DFT results

formula & symmetry & theory & result \\
\hline
HfZr$_{2}$InC & P4/mmm & DFT (r2SCAN) & Drude plasma energy ħΩ_p 3.33 eV; rms Fermi velocity ⟨v_F²⟩^(1/2) 4.15 ×10⁵ m/s; λ × ρ$_{0}$ 18.6 ×10⁻¹⁶ Ω m²; smallest principal plasma frequency 3.20 eV; largest principal plasma frequency 3.39 eV; product of resistivity and electron mean free path along the most favourable axis 18.4 ×10⁻¹⁶ Ω m² \\
BeN$_{6}$O$_{14}$ & Fdd2 & hybrid DFT (HSE06) & calculated direct gap E$_{g}$^dir 3.19 eV; calculated fundamental gap including spin–orbit effects 3.17 eV \\